First-principles data

formula; symmetry; system; functional; remark; result
AlMgPt2; I4/mmm; in the unit cell of MgPt2In; DFT-LDA; -; "density of states within about 0.2 eV of the Fermi level 0.248 states/eV per atom; mean Fermi velocity 10.02 10⁵ m/s"
BMg3N3; P4/mmm; -; PET-OMat-S (machine-learned potential); -; bulk modulus 111 GPa
ordered TiPdIn0.5Ga0.5; P-6m2; -; r2SCAN meta-GGA; -; "resistivity from phonons at 300 K (in the basal plane) 76.46 μΩ cm; resistivity from phonons at 300 K (along c) 24.82 μΩ cm; electron-phonon coupling constant λ 0.734; electrons' mean free path at 300 K 2.852 nm"
HfO8PbSr4; P2/m; applied [001]–[010] shear of +6.75%; HSE06 hybrid DFT; -; "theoretical smallest direct gap 3.444 eV; energy relative to the unstrained cell 14.16 meV/atom; shear stress 4.421 GPa"
AlCdCl4; P-1; -; SevenNet-l3i5+D3(BJ) (machine-learned potential); -; energy of formation -1.39 eV per atom
SrMg3La2; P4/mmm; -; HSE06 hybrid DFT; -; theoretical band gap 0.00 eV
NiSi4Zr; R-3m; in the unit cell of TiNiSi4; DFT (PBEsol); -; density of states within about 0.2 eV of the Fermi level 0.244 states/eV per atom
PtSSe3Ti; Pm; -; r2SCAN+D3(BJ); without LO-TO splitting; top optical phonon 420 cm⁻¹
Lu2BiSbO6; R3; -; MACE-MPA-0 (machine-learned potential); -; "shear modulus (Hill average) 32.67 GPa; Young's modulus (Hill average) 76.64 GPa; highest zone-centre vibration of the computed cell 644.4 cm⁻¹; energy of mixing from LuBiO3 and LuSbO3 in the R3c structure 18.75 meV/atom; Poisson's ratio (Hill average) 0.173; longitudinal speed of sound in a polycrystal 3.249 km/s"
NiSiV; P6_3/mmc; -; SOGGA; -; density of states within about 0.2 eV of the Fermi level 0.929 states/eV per atom
ordered Hg0.2Zn0.8Te; R3m; under 0.5 GPa; Stillinger-Weber (force field); -; volume 29.1 Å³ per atom
ordered Mg0.2Cd0.8S0.4Se0.6; Imm2; under biaxial strain of +3% in the (001) plane; r2SCAN meta-GGA; -; volume 27.2 Å³ per atom
ordered Mg0.4Hg0.2Zn0.4Te; R3m; applied [0001]–[11-20] shear of +2.25%; DFT-LDA; -; "energy relative to the unstrained cell 0.551 meV/atom; shear stress 0.251 GPa"
CCsFO3Sn; P-6m2; -; DFT-LDA; -; "mean electronic relative permittivity 3.794; long-wavelength refractive index (mean over directions) 1.948; birefringence (extraordinary less ordinary index) -0.141"
BaSrMgAs2; Cmc21; -; r2SCAN meta-GGA; -; theoretical band gap 1.31 eV
BaBr2O2SrZn; Cm; -; MS-PBEl; -; mean electron mass 0.42 electron masses
ScSiTe3; P-31m; -; PET-OMat-S+D3(BJ) (machine-learned potential); -; volume 28.8 Å³ per atom
ordered Ge0.25Sn0.75Te0.75Se0.25; Amm2; -; DFT (PBEsol); -; bulk modulus 42 GPa
B4PAs2Sb; R3m; -; GFN1-xTB (tight binding); -; volume 13.6 Å³ per atom
Ga4AlP2As3; R3m; +1.5% biaxial strain in the (0001) plane; SevenNet-l3i5 (machine-learned potential); -; volume 22.9 Å³ per atom
IrRbSe2; P-3m1; -; DFT (PBEsol); -; elastic Debye temperature 244.1 K
C3Mo4N3Ta2; P3m1; -; MACE-MPA-0 (machine-learned potential); without LO-TO splitting; top optical phonon 594 cm⁻¹
B11 AuTi; -; -; DFT (PBEsol); without LO-TO splitting; top optical phonon 288 cm⁻¹
AlBNP; Pmc2_1; under biaxial strain of +1.5% in the (100) plane; evGW0@r2SCAN; doubtful: the pseudopotential, basis or grid may have caused an error; theoretical smallest direct gap 2.232 eV
AsBaGaRh2; I4mm; under biaxial strain of -0.5% in the (100) plane; DFT (PBEsol); -; "density of states within about 0.2 eV of the Fermi level 0.305 states/eV per atom; energy relative to the unstrained cell 0.389 meV/atom; mean in-plane stress, positive in tension -0.611 GPa"
Fe4MgZr; F-43m; -; r2SCAN meta-GGA; -; net moment 1.31 μB per atom
Co2FeSi; Fm-3m; +0.75% biaxial strain in the (001) plane; r2SCAN meta-GGA; -; theoretical band gap 0.00 eV
Fe3GaN; Pm-3m; -; SCAN; -; density of states within about 0.2 eV of the Fermi level 0.666 states/eV per atom
Al4Cu2Rh; I4/mmm; -; HSE06 hybrid DFT; -; theoretical band gap 0.00 eV
palmierite-type Ba3Nb2O8; -; -; r2SCAN meta-GGA; -; theoretical band gap 5.27 eV
D019 AlLa3; -; -; MS0; -; volume 30.3 Å³ per atom
Cu4MgMnS8Si2; Pm; -; AM05+U; doubtful; hole mass (harmonic mean over directions) 0.723 m_e